Calculated properties

Co3BeSi2 (No. 19) by DFT-r2SCAN → density 6.60 g/cm³, cohesive energy 4.96 eV/atom, states at Fermi level 0.445 per eV per atom
MgInO(PO4) (No. 62) by r2SCAN+rVV10 → density 4.33 g/cm³, energy above competing phases 29 meV/atom, cohesive energy 5.30 eV/atom
ScHf3W2C6 (No. 156) by DFT-r2SCAN → density 12.19 g/cm³, energy above competing phases 39 meV/atom, cohesive energy 7.78 eV/atom, states at Fermi level 0.28 per eV per atom
C15 CaNi2 (Fd-3m) by DFT-r2SCAN → density 5.80 g/cm³, energy above competing phases -4 meV/atom, cohesive energy 3.92 eV/atom, states at Fermi level 0.74 per eV per atom
RbSc10O3 (No. 160) by DFT-r2SCAN → density 3.47 g/cm³, energy above competing phases 105 meV/atom, cohesive energy 4.81 eV/atom, states at Fermi level 0.42 per eV per atom
CsTa16C8P4O2Se6 (No. 187) by DFT-r2SCAN → density 9.31 g/cm³, cohesive energy 7.08 eV/atom, states at Fermi level 0.293 per eV per atom
Cu2GaO4 (No. 141) by DFT-r2SCAN → density 6.14 g/cm³, energy above competing phases 49 meV/atom, cohesive energy 4.28 eV/atom, states at Fermi level 0.41 per eV per atom
ZnInGeN3 (No. 4) by DFT-r2SCAN → density 6.43 g/cm³, energy above competing phases 35 meV/atom, cohesive energy 3.91 eV/atom